First-principles data

r²SCAN+rVV10 run on CrHfNSe2 (space group #164) finished: density = 7.56 g/cm³, energy above competing phases = 20 meV/atom, cohesive energy = 5.50 eV/atom
DFT-r2SCAN run on MgRu5 (space group P-6m2) finished: density = 10.46 g/cm³, energy above competing phases = 100 meV/atom, cohesive energy = 5.47 eV/atom, states at Fermi level = 0.77 per eV per atom
DFT-PBEsol run on W2Mo2Mn3 (space group #191) finished: density = 12.92 g/cm³, energy above competing phases = 68 meV/atom, states at Fermi level = 1.32 per eV per atom
r²SCAN+U run on NiTiSiO5 (space group #62) finished: density = 4.02 g/cm³
DFT-r2SCAN run on TcAlC2 (space group #194) finished: density = 6.60 g/cm³, energy above competing phases = 307 meV/atom, cohesive energy = 6.21 eV/atom
r²SCAN+rVV10 run on AgAuO2H2 (space group P1) finished: density = 8.12 g/cm³, energy above competing phases = 34 meV/atom, cohesive energy = 3.49 eV/atom, states at Fermi level = 0.05 per eV per atom
DFT-r2SCAN run on Fe7Ge (space group #139) finished: density = 7.94 g/cm³, energy above competing phases = 67 meV/atom, cohesive energy = 4.55 eV/atom, states at Fermi level = 0.50 per eV per atom
DFT-r2SCAN run on CoGaAl (space group #63) finished: density = 5.91 g/cm³, energy above competing phases = 32 meV/atom, cohesive energy = 4.05 eV/atom, states at Fermi level = 0.31 per eV per atom
r²SCAN+rVV10 run on BiSbF (space group #12) finished: density = 6.44 g/cm³, energy above competing phases = 248 meV/atom, cohesive energy = 3.02 eV/atom, states at Fermi level = 0.08 per eV per atom
DFT-r2SCAN run on Ni6Pt5 (space group #1) finished: density = 15.39 g/cm³, energy above competing phases = 31 meV/atom, cohesive energy = 5.21 eV/atom, states at Fermi level = 0.73 per eV per atom
DFT-r2SCAN run on CrCoIrPdPtZn3 (space group P-4m2) finished: density = 12.28 g/cm³, energy above competing phases = 84 meV/atom, cohesive energy = 4.01 eV/atom, states at Fermi level = 0.35 per eV per atom
DFT-r2SCAN run on Mn2CuGa (space group #123) finished: density = 7.32 g/cm³, energy above competing phases = 79 meV/atom, cohesive energy = 3.40 eV/atom, states at Fermi level = 0.61 per eV per atom
DFT-r2SCAN run on LaCoSi2 (space group #166) finished: density = 5.88 g/cm³, energy above competing phases = -29 meV/atom, cohesive energy = 5.20 eV/atom, states at Fermi level = 0.42 per eV per atom
r²SCAN+rVV10 run on Y2Mn3P4 (space group #36) finished: density = 4.31 g/cm³, cohesive energy = 4.79 eV/atom, states at Fermi level = 0.172 per eV per atom
r²SCAN+D4 run on FeVS2Cl2 (space group Cc) finished: density = 3.34 g/cm³, energy above competing phases = 66 meV/atom
r²SCAN+rVV10 run on Ni2MoS5 (space group #6) finished: density = 4.10 g/cm³, energy above competing phases = 159 meV/atom, cohesive energy = 4.42 eV/atom
DFT-r2SCAN run on Ir4Ge3 (space group #11), no spin finished: density = 15.05 g/cm³, cohesive energy = 5.92 eV/atom, states at Fermi level = 0.585 per eV per atom
DFT-r2SCAN run on Co2AsP (space group #11) finished: density = 7.54 g/cm³, energy above competing phases = 57 meV/atom, states at Fermi level = 0.31 per eV per atom
DFT-PBEsol run on CrRu (space group Pmma) finished: density = 10.25 g/cm³, energy above competing phases = 110 meV/atom, states at Fermi level = 1.52 per eV per atom
r²SCAN+rVV10 run on Mg2SnS4 (space group #82) finished: density = 2.89 g/cm³, cohesive energy = 3.87 eV/atom [experiment: Mg2SnS4 (orthorhombic, Pnma): density = 3.237 g/cm³ (single crystal, calculated from X-ray cell)]
r²SCAN+rVV10 run on Pt2Se (space group #19), no spin finished: density = 14.01 g/cm³, cohesive energy = 5.04 eV/atom, states at Fermi level = 0.354 per eV per atom
DFT-r2SCAN run on W4MnSi2 (space group #140) finished: density = 14.18 g/cm³, cohesive energy = 6.43 eV/atom, states at Fermi level = 0.541 per eV per atom
DFT-r2SCAN run on CrRu4 (space group #166) finished: density = 11.23 g/cm³, energy above competing phases = 66 meV/atom, cohesive energy = 5.67 eV/atom, states at Fermi level = 0.78 per eV per atom
DFT-r2SCAN run on Bi2O3 (space group #63) finished: density = 10.00 g/cm³, energy above competing phases = 190 meV/atom, cohesive energy = 3.71 eV/atom [experiment: Bi2O3 (P21/c): cohesive energy = 3.61 eV per atom (heats of formation); Bi2O3 (α (bismite), P21/c): density = 9.371 g/cm³ (298 K, X-ray density)]